Crystal  System  Method  Remark  Result
aqueous [Ni(C₄H₄O₅)(H₂O)₅] complex  octahedral, triplet, ligand bound by 1 carboxyl O, protonated at alcohol O; ligand, in any protonation state: L-malate  ωB97M-V/SMD//B3LYP-D4 with no outer waters  -  net atomic charge of nickel from intrinsic atomic orbitals 1.39 e; intrinsic atomic orbital charge on the L-malate ligand -1.60 e; ⟨q_IAO⟩ of the H₂O ligands 0.04 e; intrinsic atomic orbital (IAO) charge of the most positive hydrogen 0.433 e; unpaired spin population on the Ni atom 1.78
gas-phase reaction Hf(CH2tBu)(NMe2)3 → Hf(NMe2)3 + CH2tBu  -  PBE0-D3(BJ)  not checked against measurements  bond dissociation enthalpy, ΔH_298 306.6 kJ/mol; reaction entropy change at 298 K, 1 bar 203 J/(mol K)